Calculated properties

In experiments on unstrained LiNbO3 (R3c), the electronic permittivity is 4.5 (single crystal, at 1060 nm, square of refractive index at 1.06 um) and the refractive index is 2.15 (at 1300 nm).
Task: estimate the PBEsol result for ferroelectric lithium metaniobate (R3c, no. 161) (shear strain of +2.4% between the [0001] and [1-100] directions).
Answer: lowest optical phonon at the zone centre (negative if imaginary) 146.9 cm⁻¹, mean electronic relative permittivity 5.432 and long-wavelength refractive index (mean over directions) 2.331